| Crystal | Symmetry | System | Theory | Remark | E$_{surf}$ [J m⁻²] |
|---|---|---|---|---|---|
| Ca6ZrO8 | Fm-3m | (100) surface | DFT (r2SCAN) | - | 0.83 |
| Ga$_{16}$Ni$_7$S$_{32}$Se (001) surface | C2/m | - | r²SCAN+rVV10 | - | 0.13 |
| Ca$_4$S$_5$Sn (201) surface | C2/m | - | DFT (r2SCAN) | - | 0.45 |
| Ba$_2$O$_5$Ti (101) surface | P2$_1$2$_1$2$_1$ | - | DFT (r2SCAN) | - | 0.64 |
| Ag$_3$LiTe$_2$ (101) surface | P2$_1$/c | - | DFT (r2SCAN) | perhaps lowered by a distortion | 0.19 |
| AcClS (201) surface | Pnma | - | r²SCAN+rVV10 | - | 0.68 |
| Ti3Os4Ge | Im-3m | (321) surface | DFT (r2SCAN) | - | 3.04 |
| MgNbO$_3$ (111) surface | P$\bar{1}$ | - | DFT (r2SCAN) | - | 1.15 |